DFT results

Formula; Space group; Method; Formation energy [eV/atom]
triclinic ScPuBr4; P-1, triclinic; r²SCAN+rVV10; -1.75
tetragonal Sr6Al7O16F; I-42d, tetragonal; DFT-r2SCAN; -3.34
cubic Cs2AgCeBr6; Fm-3m, cubic; r²SCAN+U; -1.84
CsRhNp2S4; Cmcm; DFT-r2SCAN; -1.66
CaLa7; Fm-3m; DFT-r2SCAN; 0.03
tetragonal Hg2TcO4; I-42m, tetragonal; r²SCAN+rVV10; -1.00
NpHICl; R3m; r²SCAN+rVV10; -1.56
tetragonal Ir2PdAl3; P4/mmm, tetragonal; DFT-r2SCAN; -0.99